Calculated properties

* SrPdBi2O6 in R3, Sb substituting for Bi (site 2 of 2), 1 in 8: r2SCAN (remark: doubtful: the cells may differ in a second way, such as a distortion that only some of them made, so their differences needn't come from the stated change) change in volume per atom 1.245 %